## Ta<sub>2</sub>N<sub>2</sub>PI [#7]
optB88-vdW results
electronic density of states near the Fermi level (within about 0.4 eV): 0.372 states/eV per atom